DFT results

r²SCAN+rVV10 run on HfSeS [P-3m1] finished: harmonic mean of the directional hole effective masses = 0.284 m_e
rVV10 run on B6N5As [R32] finished: harmonic mean of the directional hole effective masses = 0.432 m_e
PBE run on Ga3AlO6 [Cm] (remark: doubtful) finished: harmonic mean of the directional hole effective masses = 3.201 m_e
PBEsol+SOC run on BaSrF4 [P4/mmm] (remark: doubtful) finished: harmonic mean of the directional hole effective masses = 3.371 m_e
PBEsol run on Sn3GeSi2N8 [Imm2] finished: harmonic mean of the directional hole effective masses = 0.828 m_e
r²SCAN+rVV10 run on Al3B5N8 [Amm2] (remark: doubtful) finished: harmonic mean of the directional hole effective masses = 1.097 m_e
optB88-vdW run on BaB2ZrO6 [R-3], +2% equibiaxial strain in (0001), other strain components zero (remark: doubtful) finished: harmonic mean of the directional hole effective masses = 2.401 m_e
PBE run on Zn2GaAl3O8 [Cm], +0.75% biaxial strain in the (001) plane (remark: doubtful) finished: harmonic mean of the directional hole effective masses = 1.484 m_e